CoI2O6 in P2_1, (001) slab, slab thickness = 9.3 Å by HSE06 hybrid DFT -> largest spin moment on one atom 2.682 μB
Ba2Cu2HfS5 in C2/m by PET-MAD-S 1.6 (machine-learned potential) -> energy of formation -1.71 eV per atom
Fe4Ge2Yb in P4_2/mnm, (100) slab, slab thickness = 10.6 Å by HSE06 hybrid DFT -> calculated band gap 0.00 eV
GaNi8Y3 in Cm, neutral Ga-on-Y antisite (Ga_{Y}) (next to 1 Ga, 12 Ni and 3 Y), 36 atoms per supercell by HISS -> density of states within about 0.4 eV of the Fermi level 0.465 states/eV per atom
distrontium stannate (Sr2SnO4) in Cmce, Nb dopant on a Sn site (Nb_{Sn}), 1 of 4 replaced by PET-OMat-S+D3(BJ) (machine-learned potential) -> substitution energy -2.29 eV
SiTaTi in P31m, Ge dopant on a Si site (Ge_{Si}) (6-fold site), 1 of 9 replaced by PET-OMat-S (machine-learned potential) -> substitution energy 0.44 eV
IrPTi in Pnma, neutral Ti-on-Ir antisite (Ti_{Ir}), 24-atom simulation cell, with respect to the elemental phases by N12 (remark: doubtful: it includes the strain energy of another functional's geometry) -> defect formation energy 0.28 eV
Al3AsBP3 in Pmm2, Sn dopant on a P site (Sn_{P}) (next to 2 Al and 2 B), 1 of 12 replaced by GW (G₀W₀@HSE06) -> calculated widest gap near the Fermi level 0.513 eV, calculated gap between filled and empty levels 0.513 eV
Tl2Se5 in C2/m, (010) surface, 12.3 Å film by HSE06 hybrid DFT -> mean distance to the nearest neighbour 2.585 Å, distance between the film's outermost nuclei 12.67 Å, shortest distance between two atoms 2.317 Å
MgHg2Te3 in Cmc21 by HISS -> calculated band gap 1.39 eV
Bi2GaHf6 in P-62m by rev-vdW-DF2 (remark: doubtful: it includes the strain energy of another functional's geometry) -> energy of formation -0.28 eV per atom
4Hc-tantalum(IV) selenide in P6_3mc, Cr dopant on a Ta site (Cr_{Ta}) (site 1 of 2), 1 of 12 replaced by r²SCAN+rVV10 -> density of states within about 0.4 eV of the Fermi level 0.563 states/eV per atom, spin polarisation near the Fermi level -12.60 %, net spin moment of the cell 2.07 μB, largest spin moment on one atom 2.770 μB
strontium monoaluminate (SrAl2O4) in Ama2, N dopant on an O site (N_{O}) (site 1 of 3), 3.12% N doping by r²SCAN+D3(BJ) -> net spin moment of the cell 1 μB, largest spin moment on one atom 0.614 μB
O9RuSr3Zr2 in P4/mmm, neutral native Ru interstitial (Ru_{i}), 30 atoms per supercell by r²SCAN+D3(BJ)-ATM -> density of states within about 0.4 eV of the Fermi level 0.219 states/eV per atom, spin polarisation near the Fermi level -86.54 %, net spin moment of the cell 4.081 μB, largest spin moment on one atom 1.079 μB
LuScInF7 in Immm by DFT (PBEsol) -> volume 15.2 Å³ per atom
Au4HfSc in C2/m, (010) slab, slab thickness = 3.5 Å by HSE06 hybrid DFT -> density of states within about 0.2 eV of the Fermi level 0.544 states/eV per atom